[r2SCAN] LiBeAs (P4/nmm): formation energy = -0.60 eV per atom